Computed values

Q: What does PBEsol give for ruthenium as a solute on the (111) face of Cu in Fm3̄m (unreconstructed, with the A step (close-packed, with a square microfacet), on the vicinal (557) surface with terraces 12.4 Å wide, one Ru per 7.6 Å of step, with Ru in place of a top-layer Cu atom in the terrace's middle)?
A: The height above the unrelaxed terrace is -0.04 Å and the shortest Ru-Cu distance is 2.51 Å.